C₁₄H₂₀CuN₄O₁₂Zn in P-1 by HSE06 -> computed direct gap Eg^dir 2.67 eV
BiIn₁₅Sn₄ in P4/mmm by r2SCAN -> Bader partial charge averaged over In sites 0.06 e, Bader partial charge averaged over Sn sites -0.16 e, Bader partial charge averaged over Bi sites -0.28 e
CN₂NaRb in P2/c by r2SCAN -> absolute value of eQV_zz/h at the sodium nucleus 3.84 MHz, highest-frequency Na NQR line 2.16 MHz, Vzz(C) -3.82 ×10²¹ V/m², EFG asymmetry parameter η at the C site 0.04, Vzz(N) 1.40 ×10²¹ V/m², EFG asymmetry parameter η at the N site 0.40
Ba3MnMo2O9 in C2 by r2SCAN+U shifted to the HSE06 gap -> n (λ = 589 nm, E at 30° to a) 2.01, RI at 589 nm (along b) 2.06, refractive index n for 589 nm light polarised at 30° to the c axis 2.21
GaTmZn in P6₃/mmc by r2SCAN -> Tm 5d orbital occupancy per atom 2.3, mean energy of the filled thulium 5d states measured from the Fermi level -2.39 eV, Zn 3d orbital occupancy per atom 9.9, mean energy of the filled zinc 3d states measured from the Fermi level -7.57 eV, Ga 4s orbital occupancy per atom 1.2, mean energy of the filled gallium 4s states measured from the Fermi level -6.81 eV
BaMg₄Si₃ in P4/mmm by r2SCAN -> Si–Si nearest-neighbor distance 2.45 Å, shortest Mg–Si bond length 2.75 Å, shortest Ba–Si bond length 3.48 Å
Pd2ZnAl in P4/mmm by r2SCAN -> optical reflectivity R at 450 nm 33 %, optical reflectivity R at 550 nm 61 %, optical reflectivity R at 633 nm 80 %, optical reflectivity R at 650 nm 83 %
TaAgAu in P4/nmm by r2SCAN -> Bader partial charge averaged over Ta sites 0.56 e, Bader partial charge averaged over Ag sites 0.06 e, Bader partial charge averaged over Au sites -0.62 e
Bi₂MoZr₆ in P-62m by r2SCAN -> ρ × λ (worst axis) 42.5 ×10⁻¹⁶ Ω m²
SnTe₂Y₃ in C2/c by HSE06 -> computed band gap 0.00 eV
FePrSi₂ in Cmcm by r2SCAN -> total magnetic moment without the 4f contribution 0.00 μB per formula unit
HgS₂Zn in Pmn2₁ by r2SCAN -> C44 19.7 GPa, C55 18.4 GPa, C66 23.3 GPa
C₄H₁₀Cl₄O₂W in Cc by r2SCAN+rVV10 -> saturation magnetisation μ_0M_s 0.090 T
AuIrSr₆ in C2/m by r2SCAN+rVV10 -> C11 41.0 GPa, C12 8.3 GPa, C13 14.9 GPa, C22 25.0 GPa, C23 9.1 GPa, C33 35.6 GPa
C14H10ClNO2 in P-1 by r2SCAN+rVV10 -> me* at 18° from b 4.2 m0, effective mass of electrons at an angle of 12° to [1−11] 6.7 m0, effective mass of electrons at an angle of 12° to the normal of the (100) plane 18 m0
BiClGa in P-1 by HSE06 -> computed band gap 0.00 eV